{"compound": "chalcopyrite lithium selenogallate", "method": "AMSET without the carriers' screening of phonons (r²SCAN's bands fitted to HSE06's, with spin-orbit coupling)", "relative contribution of polar optical phonons to hole scattering in the pure crystal at 600 K [%]": 96, "AMSET peak σS² along the most favorable axis divided by σS² along the least favorable axis at equal p-type doping and 600 K": 1.1, "peak thermoelectric power factor (PF) for holes along the most favorable axis calculated with AMSET at 600 K [μW/(cm K²)]": 8.4, "AMSET electrical conductivity at 600 K for a hole concentration of 10¹⁹ cm⁻³ [S/cm]": 14, "μ_h (p = 10¹⁹ cm⁻³, 600 K, AMSET) [cm²/Vs]": 9}
{"compound": "BiGa₂Se₄", "space_group": "P4/nnc", "system": "temperature: 900, bands: hse06, carriers: electrons, doping: 19", "method": "strained cells' levels (r²SCAN, without spin-orbit coupling)", "deformation potential Ξ of the conduction band [eV]": 1.3}